Simulation summary

Crystal  Space group  Case  Functional  Remark  Result
PdPt2AsTe  P21/m  -  PBEsol+DMFT  -  largest local d moment surviving at long times in the paramagnet 0.015 Bohr magnetons; largest unscreened (instantaneous) d-shell local moment 0.738 Bohr magnetons; quasiparticle mass enhancement factor m*/mb 1.009
CrZr₂NbN₄  C2/m, monoclinic  -  PBEsol+DMFT  -  largest local d moment surviving at long times in the paramagnet 2.310 Bohr magnetons; largest unscreened (instantaneous) d-shell local moment 2.687 Bohr magnetons
rutile MnO₂  -  under biaxial strain of -0.75% in the (001) plane  PBEsol+DMFT  -  largest local d moment surviving at long times in the paramagnet 2.890 Bohr magnetons; largest unscreened (instantaneous) d-shell local moment 3.097 Bohr magnetons
FeIr₃  Pm3̄m, cubic  -  PBEsol+DMFT  not the ground state  largest local d moment surviving at long times in the paramagnet 0.763 Bohr magnetons; largest unscreened (instantaneous) d-shell local moment 2.022 Bohr magnetons; quasiparticle mass enhancement factor m*/mb 1.379
La₄PdPt₃Si₄  Cc, monoclinic  -  PBEsol+DMFT  -  largest local d moment surviving at long times in the paramagnet 0.018 Bohr magnetons; largest unscreened (instantaneous) d-shell local moment 0.741 Bohr magnetons; quasiparticle mass enhancement factor m*/mb 1.001
V₂MoO₆  P3̄1m, trigonal  under biaxial strain of +1.2% in the (0001) plane  PBEsol+DMFT  -  largest local d moment surviving at long times in the paramagnet 1.599 Bohr magnetons; largest unscreened (instantaneous) d-shell local moment 2.048 Bohr magnetons; quasiparticle mass enhancement factor m*/mb 4.567
TiOF₂  C2/c, monoclinic  constrained to the VOF₂ lattice  PBEsol+DMFT  -  largest local d moment surviving at long times in the paramagnet 0.035 Bohr magnetons; largest unscreened (instantaneous) d-shell local moment 1.093 Bohr magnetons
CaCuO₂  Cmmm, orthorhombic  +1.5% uniaxial deformation along [001]  PBEsol+DMFT  -  largest local d moment surviving at long times in the paramagnet 0.779 Bohr magnetons; largest unscreened (instantaneous) d-shell local moment 0.915 Bohr magnetons
Sr₂MnWO₆  P2₁/c, monoclinic  under biaxial strain of +2.4% in the (100) plane  PBEsol+DMFT  not the ground state  largest local d moment surviving at long times in the paramagnet 4.817 Bohr magnetons; largest unscreened (instantaneous) d-shell local moment 4.835 Bohr magnetons
VCo  Pm-3m  -1.5% uniaxial strain along [111]  PBEsol+DMFT  -  largest local d moment surviving at long times in the paramagnet 0.736 Bohr magnetons; largest unscreened (instantaneous) d-shell local moment 1.958 Bohr magnetons; quasiparticle mass enhancement factor m*/mb 2.046
HfNi₂Si₂  I4/mmm, tetragonal  -  PBEsol+DMFT  -  largest local d moment surviving at long times in the paramagnet 0.049 Bohr magnetons; largest unscreened (instantaneous) d-shell local moment 0.963 Bohr magnetons; quasiparticle mass enhancement factor m*/mb 1.134
CoNiAgCu  Pmm2, orthorhombic  +0.5% uniaxial deformation along [001]  PBEsol+DMFT  -  largest local d moment surviving at long times in the paramagnet 1.377 Bohr magnetons; largest unscreened (instantaneous) d-shell local moment 1.758 Bohr magnetons; quasiparticle mass enhancement factor m*/mb 4.186
FeCo₃  Pmmn, orthorhombic  -  PBEsol+DMFT  -  largest local d moment surviving at long times in the paramagnet 1.461 Bohr magnetons; largest unscreened (instantaneous) d-shell local moment 2.227 Bohr magnetons; quasiparticle mass enhancement factor m*/mb 2.157
Heusler Ni₂FeAl  -  -  PBEsol+DMFT  -  largest local d moment surviving at long times in the paramagnet 2.424 Bohr magnetons; largest unscreened (instantaneous) d-shell local moment 2.649 Bohr magnetons
IrCo₂NiSi₄  Pmmm, orthorhombic  -  PBEsol+DMFT  -  largest local d moment surviving at long times in the paramagnet 0.142 Bohr magnetons; largest unscreened (instantaneous) d-shell local moment 1.335 Bohr magnetons; quasiparticle mass enhancement factor m*/mb 1.244
TiTe2  C2/m  -  PBEsol+DMFT  -  largest local d moment surviving at long times in the paramagnet 0.125 Bohr magnetons; largest unscreened (instantaneous) d-shell local moment 1.554 Bohr magnetons; quasiparticle mass enhancement factor m*/mb 1.158
MnPt₆In  P4/mmm, tetragonal  +1.8% [110]/[001] shear strain  PBEsol+DMFT  -  largest local d moment surviving at long times in the paramagnet 3.941 Bohr magnetons; largest unscreened (instantaneous) d-shell local moment 4.047 Bohr magnetons
MoCu₃Se₄  P4̄3m, cubic  -  PBEsol+DMFT  -  largest local d moment surviving at long times in the paramagnet 0.657 Bohr magnetons; largest unscreened (instantaneous) d-shell local moment 1.846 Bohr magnetons; quasiparticle mass enhancement factor m*/mb 1.371
Hf₃V₂C₃N₂  I4/mmm, tetragonal  -  PBEsol+DMFT  -  largest local d moment surviving at long times in the paramagnet 0.282 Bohr magnetons; largest unscreened (instantaneous) d-shell local moment 1.789 Bohr magnetons; quasiparticle mass enhancement factor m*/mb 1.249
VPtGa  Cmcm, orthorhombic  -  PBEsol+DMFT  -  largest local d moment surviving at long times in the paramagnet 1.146 Bohr magnetons; largest unscreened (instantaneous) d-shell local moment 2.199 Bohr magnetons; quasiparticle mass enhancement factor m*/mb 1.986
Ta3TiMn8Ga4  Pm-3m  on the lattice of Ta3TiMn8Al4  PBEsol+DMFT  -  largest local d moment surviving at long times in the paramagnet 1.098 Bohr magnetons; largest unscreened (instantaneous) d-shell local moment 2.199 Bohr magnetons; quasiparticle mass enhancement factor m*/mb 2.279
BaNb₅O₈  P4/m, tetragonal  -  PBEsol+DMFT  -  largest local d moment surviving at long times in the paramagnet 0.098 Bohr magnetons; largest unscreened (instantaneous) d-shell local moment 1.541 Bohr magnetons; quasiparticle mass enhancement factor m*/mb 1.108
Zr₃Ru₃Ge₂Si  P6̄2m, hexagonal  -  PBEsol+DMFT  -  largest local d moment surviving at long times in the paramagnet 0.108 Bohr magnetons; largest unscreened (instantaneous) d-shell local moment 1.482 Bohr magnetons; quasiparticle mass enhancement factor m*/mb 1.092
Ti₃AuIn₂  P4/mmm, tetragonal  -  PBEsol+DMFT  -  largest local d moment surviving at long times in the paramagnet 0.443 Bohr magnetons; largest unscreened (instantaneous) d-shell local moment 1.718 Bohr magnetons; quasiparticle mass enhancement factor m*/mb 1.462